According to PBEsol on r²SCAN geometries, hafnium incorporated on the aluminum sublattice in PtAl$_2$ (space group Fm$\bar{3}$m) (element-rich limits at μ$_i$ = μ$_i$(pure element) or where a vacancy formation energy reaches zero, other compounds neglected) (remark: not checked against measurements) has a solution energy (Pt-rich, Hf from bulk Hf) of -0.87 eV and a solution energy (Al-rich, Hf from bulk Hf) of 0.43 eV.

According to optB86b-vdW on r²SCAN geometries, lithium incorporated on the aluminum sublattice in RhAl (space group Pm$\bar{3}$m) (remark: not checked against measurements; may not be converged with the cell's size) has a solution energy (against bulk Li and bulk Al) of 0.41 eV.

According to DFT-r2SCAN, Rh on N's site in WN (space group Pm-3m) (rich limits set by the pure elements or spontaneous vacancies, ignoring other compounds) (remark: not checked against measurements) has a solution energy (W-rich, Rh from bulk Rh) of 2.80 eV and a solution energy (N-rich, Rh from bulk Rh) of 3.75 eV.

According to RPBE on r²SCAN geometries, Rh on C's site in W2C (space group P-31m) (the lowest of the inequivalent sites, rich limits set by the pure elements or spontaneous vacancies, ignoring other compounds) (remark: not checked against measurements) has a solution energy (W-rich, Rh from bulk Rh) of 4.07 eV and a solution energy (C-rich, Rh from bulk Rh) of 4.18 eV.

At the r²SCAN+rVV10 on rescaled r²SCAN geometries level, C at a vacancy trap on the Ta sublattice of TaSi$_2$ (space group P6$_2$22) (4-fold Si-coordinated C, relative to the defect-free host, chemical potentials of diamond and pure Ta) (remark: not checked against measurements) shows a solution energy (without zero-point energy) of 5.88 eV.

According to DFT-r2SCAN, tin incorporated on the carbon sublattice in Ti$_2$CN (space group I4$_1$/amd) (alloy with ordered site occupancies) (remark: not checked against measurements) has a solution energy (against bulk Sn and diamond) of 9.07 eV.

According to PBEsol on r²SCAN geometries, an Rh atom inserted into amorphous La$_2$O$_3$ (net charge -1, Fermi energy at midgap, cell average over ground-state sites) (remark: not checked against measurements; a learned potential made the glass; the glass settled further in some cells) has a solution energy (against bulk Rh) of 1.90 eV and a solution energy (against a free Rh atom) of -4.77 eV.

At the DFT-r2SCAN level, yttrium incorporated on the titanium sublattice in RuTi (space group Pm$\bar{3}$m) (remark: not checked against measurements) shows a solution energy (against bulk Y and bulk Ti) of 1.95 eV.

According to PBEsol on rescaled r²SCAN geometries, O at a vacancy trap on the B sublattice of ZrB$_2$ (space group P6/mmm) (O coordinated by 1 B, vacancy formation energy included, O from H$_2$O releasing H$_2$, removed B referenced to elemental B) (remark: not checked against measurements) has a solution energy (without zero-point energy) of 4.11 eV and a solution energy (with zero-point energy from r2SCAN) of 3.90 eV.

According to RPBE on r²SCAN geometries, bismuth incorporated on the nitrogen sublattice in VN (space group P$\bar{6}$m2) (element-rich limits at μ$_i$ = μ$_i$(pure element) or where a vacancy formation energy reaches zero, other compounds neglected) (remark: not checked against measurements) has a solution energy (V-rich, Bi from bulk Bi) of 11.11 eV and a solution energy (N-rich, Bi from bulk Bi) of 13.06 eV.

At the PBEsol on rescaled r²SCAN geometries level, O trapped at a vacancy of Zr in ZrC (space group Fm-3m) (O next to 5 Zr, host C displaced off the lattice sites, including the vacancy's formation, O taken from O2 gas, removed Zr referred to the pure element) (remark: not checked against measurements) shows a solution energy (without zero-point energy) of 2.35 eV and a solution energy (with zero-point energy from r2SCAN) of 2.37 eV.

According to PBEsol on r²SCAN geometries, an Sb atom inserted into amorphous Ti$_{47}$N$_{33}$O$_{20}$ (inserted into the largest voids, then relaxed, average over sites) (remark: not checked against measurements; a learned potential made the glass; the glass settled further at some sites) has a solution energy (against bulk Sb) of 0.31 eV.